Simulation summary

With r²SCAN+U, we obtain for cesium cobaltinitrite (Cs3Co(NO2)6) in Fm-3, cubic an energy spacing of the two uppermost valence bands of 0.00 eV. Calculations on C11H10N2O2 in P21, monoclinic with r²SCAN+rVV10 yield an energy spacing of the two uppermost valence bands of 0.00 eV. Calculations on praseodymium oxytelluride (Pr2O2Te) in I4/mmm, tetragonal with r2SCAN yield an energy spacing of the two uppermost valence bands of 0.80 eV. Calculations on FrMgBr3 in P63/mmc, hexagonal with r²SCAN+rVV10 yield an energy spacing of the two uppermost valence bands of 0.10 eV. With r2SCAN, we obtain for Rb3H3As2O8 in P1, triclinic an energy spacing of the two uppermost valence bands of 0.14 eV. Calculations on zinc aluminum selenide (ZnAl2Se4) in Pm, monoclinic with r²SCAN+rVV10 yield an energy spacing of the two uppermost valence bands of 0.92 eV. With r2SCAN, we obtain for Na3H2I in Immm an energy spacing of the two uppermost valence bands of 0.20 eV. Calculations on BaPdO3 in C2/m with r2SCAN yield an energy spacing of the two uppermost valence bands of 0.00 eV. Calculations on NH4NO3-II with r²SCAN+rVV10 yield an energy spacing of the two uppermost valence bands of 0.00 eV. With r2SCAN, we obtain for Hf2(PO4)2(SO4) in Cc, monoclinic an energy spacing of the two uppermost valence bands of 0.05 eV. Calculations on NaLiZnH4 in Cmcm, orthorhombic with r2SCAN yield an energy spacing of the two uppermost valence bands of 0.00 eV. With r2SCAN, we obtain for Na3LiSn2O6 in C2/m, monoclinic an energy spacing of the two uppermost valence bands of 0.00 eV. With r²SCAN+rVV10, we obtain for Ba5WN5 in C2/m, monoclinic an energy spacing of the two uppermost valence bands of 0.80 eV. Calculations on KTeOF3 in P21, monoclinic with r2SCAN yield an energy spacing of the two uppermost valence bands of 0.00 eV. With r²SCAN+rVV10, we obtain for TbYGeBr2 in P3m1, trigonal an energy spacing of the two uppermost valence bands of 0.00 eV. Calculations on TlAsTeO6 in P312, trigonal with r2SCAN yield an energy spacing of the two uppermost valence bands of 1.13 eV. Calculations on RbLiN2H4S2O6 in P-1 with r2SCAN yield an energy spacing of the two uppermost valence bands of 0.00 eV. Calculations on C10H6B2N4F4 in C2/m with r²SCAN+rVV10 yield an energy spacing of the two uppermost valence bands of 0.22 eV. With r²SCAN+rVV10, we obtain for RbSr2LaBr8 in P2/m an energy spacing of the two uppermost valence bands of 0.18 eV. With r2SCAN, we obtain for Sn2O(SO4) in P-421c an energy spacing of the two uppermost valence bands of 0.00 eV. Calculations on LaPr2N3 in Immm with r2SCAN yield an energy spacing of the two uppermost valence bands of 0.00 eV. Calculations on C5H6BrNO4S in P21/c, monoclinic with r²SCAN+rVV10 yield an energy spacing of the two uppermost valence bands of 0.00 eV. Calculations on Rb2YScTe4 in P2/m with r²SCAN+rVV10 yield an energy spacing of the two uppermost valence bands of 0.00 eV. Calculations on BaSr4H10 in R-3m with r2SCAN yield an energy spacing of the two uppermost valence bands of 0.48 eV. With r2SCAN, we obtain for Lu5GaS9 in P-1, triclinic an energy spacing of the two uppermost valence bands of 0.04 eV. With r2SCAN, we obtain for KBaBiO4 in I4mm, tetragonal an energy spacing of the two uppermost valence bands of 0.07 eV. With r²SCAN+rVV10, we obtain for Cs2ZrI4Br2 in C2/m, monoclinic an energy spacing of the two uppermost valence bands of 0.06 eV. Calculations on sinnerite (Cu6As4S9) with r2SCAN yield an energy spacing of the two uppermost valence bands of 0.00 eV. Calculations on CaAg2O4 in Pbcm, orthorhombic with r2SCAN yield an energy spacing of the two uppermost valence bands of 0.00 eV. Calculations on K2NaIrO6 in Fm-3m, cubic with r2SCAN yield an energy spacing of the two uppermost valence bands of 0.00 eV. Calculations on C14H24Si2 in C2/m, monoclinic with r²SCAN+rVV10 yield an energy spacing of the two uppermost valence bands of 0.15 eV. Calculations on Cu10Te4S13 in Cm, monoclinic with r2SCAN yield an energy spacing of the two uppermost valence bands of 0.07 eV.